Computed values

- Mg₆AgAl (space group Fmmm, no. 69): DFT-LDA DOS within ~0.4 eV of E_F 0.414 states/eV per atom
- TiVO₃ (space group R3̄, no. 148), Co incorporated on the Ti sublattice, 1 out of 8: N12 (remark: doubtful: the moment doesn't fit the electron count, so bands are partly filled on this k-mesh) calculated largest energy gap near the Fermi level 0.235 eV, calculated electronic gap between occupied and empty levels 0.000 eV